Calculated properties

At the DD-RSH-CAM level, monoclinic Fr$_{2}$MnCdBrCl$_{5}$ [Cm, monoclinic] shows a magnetic moment of 0.50 Bohr magnetons per atom.

At the rSCAN level, tetragonal PdNi$_{2}$Al [P4/mmm, tetragonal] (-1.5% strain along [001], no Poisson relaxation) shows a magnetic moment of 0.20 Bohr magnetons per atom.

According to PBEsol+SOC, rhombohedral Ta$_{2}$FeZn$_{3}$ [R$\bar{3}$m, rhombohedral] (remark: not the ground state) has a magnetic moment of 0.00 Bohr magnetons per atom.

According to r²SCAN, tetragonal RuCoGa$_{2}$ [P4/mmm, tetragonal] (with the lattice vectors of RuPtGa$_{2}$) has a magnetic moment of 0.14 Bohr magnetons per atom.

According to r²SCAN, triclinic Co$_{3}$Pt$_{6}$Ni$_{2}$Pd [P$\bar{1}$, triclinic] has a magnetic moment of 0.82 Bohr magnetons per atom.

At the r²SCAN level, tetragonal MnCu$_{8}$ [I4/mmm, tetragonal] (remark: not the ground state) shows a magnetic moment of 0.48 Bohr magnetons per atom.

At the GGA-PBEsol level, tetragonal Ta$_{3}$Cr [P4/mmm, tetragonal] (with the lattice vectors of Ta$_{3}$W) shows a magnetic moment of 0.00 Bohr magnetons per atom.

According to r²SCAN, rhombohedral CrSbF$_{6}$ [R$\bar{3}$, rhombohedral] has a magnetic moment of 0.38 Bohr magnetons per atom.

According to DFT-LDA, CsOsF6 [R-3] has a magnetic moment of 0.38 Bohr magnetons per atom.

At the r²SCAN level, Tl2MnSnS4 [I-42m] shows a magnetic moment of 0.00 Bohr magnetons per atom.

At the DFT-LDA level, rhombohedral FrFeF$_{6}$ [R$\bar{3}$, rhombohedral] shows a magnetic moment of 0.38 Bohr magnetons per atom.

At the rVV10+SOC level, trigonal VSnS$_{2}$Se$_{2}$ [P$\bar{3}$m1, trigonal] (with the lattice vectors of NbSnS$_{2}$Se$_{2}$) shows a magnetic moment of 0.18 Bohr magnetons per atom.

According to r2SCAN+rVV10, MnCo7 [Fm-3m] has a magnetic moment of 1.99 Bohr magnetons per atom.

According to r2SCAN+SOC, cubic NbCo$_{2}$Zn [Fm$\bar{3}$m, cubic] has a magnetic moment of 0.26 Bohr magnetons per atom.

According to DFT-LDA, trigonal CeZrPd$_{2}$Sb$_{2}$ [P$\bar{3}$m1, trigonal] (remark: not the ground state) has a magnetic moment of 0.07 Bohr magnetons per atom.

According to r²SCAN, MnRhF6 [R-3] (remark: not the ground state) has a magnetic moment of 0.50 Bohr magnetons per atom.